Simulation summary

a fit to the RPA's screening (on r2SCAN's bands) predicts that Ra5Nb4O15 (P-3m1) has an inverse range of the screening of 1.42 Å⁻¹.
a fit to the RPA's screening (on r2SCAN's bands) predicts that orthorhombic indium monosulfide has an inverse range of the screening of 1.24 Å⁻¹.